DFT results

La₄Ni₃CO₇ in Immm, long dopant–dopant distance / r²SCAN / minimum C–C separation 3.878 Å
Nb6CS7 in P1, middle pair / r²SCAN / minimum C–C separation 3.729 Å
Hf₂Zr₄Nb₂CN₇ in C2/m, middle one of the dopant pairs / r²SCAN / minimum C–C separation 4.514 Å